DFT results

* the reaction chd* → cyclo[CH2CHCHCHCHCH]* + H* on Ru(0001) precovered with 7.9 CO per nm², 1.02 nm² cell, chd: 1,3-cyclohexadiene: r2SCAN+rVV10//rev-vdW-DF2 (remark: the same calculation in rev-vdW-DF2 missed its lab check on clean surfaces' barriers; any barrier to entering the layer is left out) energy of the transition state relative to the gas-phase reactant -2.07 eV